Computed values

When GaInPSb (#11) is calculated with PBEsol, the density of states within about 0.2 eV of the Fermi level is 0.340 states/eV per atom.
When titanium aluminum carbide (TiAlC<sub>2</sub>) (#123) is calculated with PBEsol, the density of states within about 0.2 eV of the Fermi level is 0.519 states/eV per atom, the mean Fermi velocity is 4.313 10⁵ m/s, the shear modulus (Hill average) is 111.2 GPa, the Young's modulus (Hill average) is 286.5 GPa, the elastic constant C11 is 393.5 GPa and the elastic constant C12 is 173.4 GPa.
When NbAsS (#71) (fixed NbPS cell) is calculated with PBEsol, the density of states within about 0.2 eV of the Fermi level is 0.644 states/eV per atom.
We ran LAK on Ti3MoCN3 (Pmm2) and found that its density of states within about 0.2 eV of the Fermi level is 0.410 states/eV per atom.
When γ-TiAl (P4/mmm) is calculated with PBEsol, the density of states within about 0.2 eV of the Fermi level is 0.912 states/eV per atom, the mean Fermi velocity is 3.687 10⁵ m/s, the Drude plasma energy (mean over directions) is 4.933 eV, the Drude plasma energy (in the basal plane) is 5.103 eV, the Drude plasma energy (along c) is 4.573 eV and the resistivity times mean free path, ρλ (mean over directions) is 8.627 10⁻¹⁶ Ω m².
We ran PBEsol on CaLaCoNi (Amm2) and found that its density of states within about 0.2 eV of the Fermi level is 0.619 states/eV per atom and its mean Fermi velocity is 2.014 10⁵ m/s.
We ran PBEsol on PdIn (Pm-3m) (-1% biaxial strain in the (111) plane) and found that its density of states within about 0.2 eV of the Fermi level is 0.338 states/eV per atom, its mean Fermi velocity is 10.22 10⁵ m/s, its energy relative to the unstrained cell is 2.187 meV/atom and its mean in-plane stress, positive in tension is -2.329 GPa.
When CaAu<sub>2</sub>AgZn<sub>2</sub> intermetallic (#164) ((0001) plane strained biaxially by -3%, remaining dimensions unchanged) is calculated with HSE06, the density of states within about 0.2 eV of the Fermi level is 0.313 states/eV per atom, the energy relative to the unstrained cell is 25.18 meV/atom and the mean in-plane stress, positive in tension is -7.475 GPa.
We ran HSE06 on Ru<sub>2</sub>YGeSi (#107) (biaxially strained by +2% in the (001) plane) (remark: doubtful: the average over energy may be far from the value at the Fermi level itself, and can even change the other way) and found that its density of states within about 0.2 eV of the Fermi level is 0.352 states/eV per atom.
When Nb<sub>2</sub>Ru intermetallic (#164) is calculated with PBEsol+SOC, the density of states within about 0.2 eV of the Fermi level is 0.488 states/eV per atom.
When WRuNi2 (I4/mmm) is calculated with LAK, the density of states within about 0.2 eV of the Fermi level is 1.122 states/eV per atom and the energy relative to the I-4m2 structure is 60.52 meV/atom.
We ran r2SCAN on LuSc2S3 (P-3m1) and found that its density of states within about 0.2 eV of the Fermi level is 0.471 states/eV per atom, its Drude plasma energy (mean over directions) is 6.372 eV, its Drude plasma energy (in the basal plane) is 6.424 eV, its Drude plasma energy (along c) is 6.268 eV, its resistivity times mean free path, ρλ (mean over directions) is 9.701 10⁻¹⁶ Ω m² and its resistivity times mean free path, ρλ (in the basal plane) is 9.392 10⁻¹⁶ Ω m².
We ran MS1 on TaNb5 (Cmmm) and found that its density of states within about 0.2 eV of the Fermi level is 1.457 states/eV per atom.
When strontium tin gallium silicide (Sr<sub>2</sub>SnGaSi) (#6) is calculated with r2SCAN, the density of states within about 0.2 eV of the Fermi level is 0.394 states/eV per atom.
We ran HSE06 on platinum cobalt oxide (PtCoO<sub>2</sub>) (#166) (pressure: 15 GPa) and found that its density of states within about 0.2 eV of the Fermi level is 0.060 states/eV per atom.
We ran HSE06 on Zr<sub>6</sub>CO<sub>2</sub> (#162) and found that its density of states within about 0.2 eV of the Fermi level is 0.582 states/eV per atom.
When AlInCu<sub>2</sub>Ni<sub>2</sub>Ti<sub>2</sub> (#115) (fixed Ti<sub>2</sub>Pt<sub>2</sub>Cu<sub>2</sub>InAl cell) is calculated with r2SCAN+rVV10, the density of states within about 0.2 eV of the Fermi level is 0.542 states/eV per atom.
When Au<sub>2</sub>Cu<sub>3</sub> intermetallic (#139) (pressure: 3 GPa) is calculated with WC, the density of states within about 0.2 eV of the Fermi level is 0.292 states/eV per atom.
When calcium gallium silicide (Ca<sub>2</sub>GaSi) (#38) is calculated with HISS, the density of states within about 0.2 eV of the Fermi level is 0.208 states/eV per atom and the mean Fermi velocity is 6.101 10⁵ m/s.
When Ru<sub>2</sub>NiAl<sub>3</sub> intermetallic (#164) (pressure: 2.5 GPa) is calculated with r2SCAN, the density of states within about 0.2 eV of the Fermi level is 0.214 states/eV per atom.
When VNb<sub>3</sub> intermetallic (#225) (fixed TiNb<sub>3</sub> cell) is calculated with OFR2, the density of states within about 0.2 eV of the Fermi level is 1.652 states/eV per atom and the mean Fermi velocity is 4.236 10⁵ m/s.
We ran HSEsol on palladium cadmium phosphide (Pd<sub>5</sub>CdP) (#123) and found that its density of states within about 0.2 eV of the Fermi level is 0.253 states/eV per atom.
We ran r2SCAN on MnSn intermetallic (#191) and found that its density of states within about 0.2 eV of the Fermi level is 0.497 states/eV per atom, its spin polarisation near the Fermi level is -12.16 % and its largest spin moment on one atom is 2.828 μB.
When RuCuAl6 (Fm-3m) is calculated with r2SCAN (remark: doubtful), the density of states within about 0.2 eV of the Fermi level is 0.357 states/eV per atom.